| Compound | System | Functional | Remark | Result |
|---|---|---|---|---|
| thermal ALD of TiSi2 on Si-terminated C49-TiSi2(021) (axes a < c < b) from Ti(CH3CH(CH3)O)4, then SiH2I2 | doses: 10 Pa for 2 s then 100 Pa for 10 s, with 5 s purges | a mean-field microkinetic model on r²SCAN+rVV10//rev-vdW-DF2 (worse than guessing on published processes) | this model missed its lab check; growth from the precursor alone may be false; the model has no sink for the precursor's carbon, so any that stays limits growth; some by-products' volatility is assumed; no growth of TiSi2, with solid SiC favoured; that may be false, as this functional puts deposition too far uphill; the precursor alone deposits more if its residues can form a compound | net Si growth per cycle (400 °C) 0.00 atoms/nm²; net Ti growth per cycle (400 °C) 0.00 atoms/nm² |
| three-step thermal ALD of Ti$_5$Si$_3$ on Si/Ti-terminated Ti$_5$Si$_3$(0001) (Ti(CH$_3$CH(CH$_3$)O)4 pulse, then SiH$_4$, then H$_2$) | doses: 10 Pa for 2 s then 100 Pa for 10 s then 100 Pa for 10 s, with 5 s purges | a mean-field microkinetic model on optB88-vdW//rev-vdW-DF2 (worse than guessing on published processes) | this model missed its lab check; the model has no sink for the precursor's carbon, so any that stays limits growth; no growth of Ti5Si3, with solid SiC favoured; that may be false, as this functional puts deposition too far uphill | net Si growth per cycle (400 °C) 0.00 atoms/nm²; net Ti growth per cycle (400 °C) 0.00 atoms/nm² |
| thermal ALD of ZrSi$_2$ on Si-terminated ZrSi$_2$(021) (axes c < a < b) from ZrBr$_4$, then SiH$_3$CH$_3$ | doses: 10 Pa for 2 s then 100 Pa for 10 s, with 5 s purges | a mean-field microkinetic model on rev-vdW-DF2 (worse than guessing on published processes) | this model missed its lab check; saturation is unsure, as dense layers rebuild the surface; no growth of ZrSi2, with solid C favoured; that may be false, as this functional puts deposition too far uphill; not yet steady | net Si growth per cycle (300 °C) 0.016 atoms/nm²; net Zr growth per cycle (300 °C) 0.0078 atoms/nm² |